Simulation summary

- Ge replacing Al at the (211) twin in θ CuAl₂, 1 solute atom per 0.74 nm²: r2SCAN (remark: not checked against measurements) min E_seg vs. substitutional solute in bulk CuAl₂ (E_seg < 0: segregation favored) -0.02 eV